Simulation summary

Within r2SCAN+D3(BJ), Cu2Bi2O2SSe [P4mm] (+1.2% uniaxial strain along [001]) (remark: without LO-TO splitting) is found to have a highest-frequency Γ mode without LO–TO splitting of 443 cm-1. L21 MnRh2Sb was studied in DFT (PBEsol) (remark: without LO-TO splitting), where its highest-frequency Γ mode without LO–TO splitting equals 205 cm-1. TiSTe [R-3m] was studied in r2SCAN+D3(BJ) (remark: without LO-TO splitting), where its highest-frequency Γ mode without LO–TO splitting equals 360 cm-1. YNi3Zn2 [P6/mmm] was studied in DFT (PBEsol) (remark: without LO-TO splitting), where its highest-frequency Γ mode without LO–TO splitting equals 312 cm-1.